First-principles data

* MgNi4Ga3 (R-3m), Si substituting for Ga (8-fold site), 1 in 12: optPBE-vdW average DOS within approximately ±0.4 eV of the Fermi level 0.472 states/eV per atom
* Ru4PrAs12 (Im-3), Mn at the Ru position, 1 out of 8: PBEsol+SOC average DOS within approximately ±0.4 eV of the Fermi level 0.628 states/eV per atom, total magnetization of the cell 5.703 μB, maximum spin magnetic moment on a single atom 2.120 μB, largest magnitude of the atomic orbital moment μL 1.645 μB
* molybdenum, Pd at a substitutional site, 1 out of 32: HSE12s (remark: doubtful) average DOS within approximately ±0.4 eV of the Fermi level 0.514 states/eV per atom
* Zr6HfN7 (I4/mmm), C at the N position (site 1 of 4), C doping level: 7.14%: HSE06 average DOS within approximately ±0.4 eV of the Fermi level 0.264 states/eV per atom
* PtTaSSe3 (P3m1), Sb at the Se position (site 3 of 3), 1 out of 12: r2SCAN+D3(BJ) average DOS within approximately ±0.4 eV of the Fermi level 0.450 states/eV per atom
* Y4SiGeS2 (I-4m2), As at the Ge position, 1 out of 4: r2SCAN average DOS within approximately ±0.4 eV of the Fermi level 0.155 states/eV per atom
* Co5Fe2Ge (Pbam), Sb at the Ge position, 1 out of 4: r2SCAN average DOS within approximately ±0.4 eV of the Fermi level 0.604 states/eV per atom, spin polarisation of the electronic states near the Fermi level -47.84 %, total magnetization of the cell 54.84 μB, maximum spin magnetic moment on a single atom 3.062 μB
* Rh8Sr3B6 (Fmmm): r2SCAN average DOS within approximately ±0.4 eV of the Fermi level 0.261 states/eV per atom
* Ti6AlAs2 (P-62m), Cd substituting for Al, 25% Cd: HSE06 average DOS within approximately ±0.4 eV of the Fermi level 0.447 states/eV per atom
* Sr3FeN3 (P63/m), neutral Li interstitial, 28-atom cell: SOGGA average DOS within approximately ±0.4 eV of the Fermi level 0.412 states/eV per atom, total magnetization of the cell 0.005 μB, maximum spin magnetic moment on a single atom 1.910 μB
* SnCu6O8 (Fm-3m), neutral Cu self-interstitial, supercell of 30 atoms: r2SCAN average DOS within approximately ±0.4 eV of the Fermi level 0.476 states/eV per atom
* Al9WNbTa (Fmm2), Cd at the Al position (next to 8 Al, 2 Nb, 1 Ta and 1 W), 1 out of 27: optB88-vdW average DOS within approximately ±0.4 eV of the Fermi level 0.279 states/eV per atom
* RhMgSr2O6 (R-3), Na at the Sr position, 1 out of 6: LDA+U (remark: not the ground state) average DOS within approximately ±0.4 eV of the Fermi level 0.643 states/eV per atom, total magnetization of the cell 0.005 μB, maximum spin magnetic moment on a single atom 0.019 μB
* mitrofanovite Pt3Te4 (R-3m), Lu at the Pt position (next to 6 Te), 1 out of 21: PBEsol average DOS within approximately ±0.4 eV of the Fermi level 0.367 states/eV per atom
* Sc3Zn4Si2 (P31m): r2SCAN+SOC average DOS within approximately ±0.4 eV of the Fermi level 0.346 states/eV per atom
* GaIr2Mg2 (P4/mbm), neutral antisite Ga on the Mg sublattice, supercell of 40 atoms: r2SCAN average DOS within approximately ±0.4 eV of the Fermi level 0.234 states/eV per atom
* A15 AlV3, Ag at the Al position, Ag doping level: 25%: PBEsol average DOS within approximately ±0.4 eV of the Fermi level 1.278 states/eV per atom, total magnetization of the cell 0.000 μB, maximum spin magnetic moment on a single atom 0.000 μB
* TiTa2O6 (P42/mnm), neutral antisite Ta on the Ti sublattice, supercell of 36 atoms: PBEsol average DOS within approximately ±0.4 eV of the Fermi level 0.342 states/eV per atom, spin polarisation of the electronic states near the Fermi level 4.40 %, total magnetization of the cell 0.207 μB, maximum spin magnetic moment on a single atom 0.105 μB
* ZnMg4Sr (Pmma): BEEF-vdW average DOS within approximately ±0.4 eV of the Fermi level 0.484 states/eV per atom
* CrTa2Ba3O9 (P-3m1): HSE06 average DOS within approximately ±0.4 eV of the Fermi level 0.107 states/eV per atom, spin polarisation of the electronic states near the Fermi level -90.05 %, maximum spin magnetic moment on a single atom 2.446 μB
* TiZr2N (Immm): HISS average DOS within approximately ±0.4 eV of the Fermi level 0.390 states/eV per atom
* orthorhombic tungsten diphosphide, Al at the W position, 1 out of 12: HSE06 average DOS within approximately ±0.4 eV of the Fermi level 0.139 states/eV per atom
* Sn2ZnPt9 (P4/mmm): OFR2 average DOS within approximately ±0.4 eV of the Fermi level 0.554 states/eV per atom
* TaNb3Ru2 (Amm2): PBEsol (remark: doubtful: the average over energy may be far from the value at the Fermi level itself, and can even change the other way) average DOS within approximately ±0.4 eV of the Fermi level 0.859 states/eV per atom